Crystal, Symmetry, Method, Remark, ΔE_mix vs. Pmm2 Pb4SSe2Te and Pmm2 Sn4SSe2Te [meV atom⁻¹]
SnPb3SSe2Te, Pmm2, PBEsol, doubtful: the cell and its end members may not have kept one structure, -3.051
Sn2Pb2SSe2Te, Pmm2, PBEsol, doubtful: the cell and its end members may not have kept one structure, 9.751